According to DFT-r2SCAN, the Hf3TaMn4(110) surface (space group No. 123) (6.6-Å-thick slab) has a net moment of 1.0 μB per atom.
According to DFT (LDA), RhCo4 (space group I4/mmm) has a net moment of 1.3 μB per atom.
According to DFT-r2SCAN, Ni5Al (space group P-62m) has a lattice constant a of 4.316 Å and a lattice constant c of 4.033 Å.
According to DFT-PBEsol, Ag2CdGeSe2Te2 (space group No. 42) has a bulk modulus of 51 GPa.